{"compound": "PdPb₂", "space_group": "I4/mcm, tetragonal", "system": "+1% biaxial strain in the (001) plane", "method": "PET-OMat-S (machine-learned potential)", "total energy per atom referenced to zero strain [meV per atom]": 1.170, "average in-plane stress (tensile positive) [GPa]": 0.691}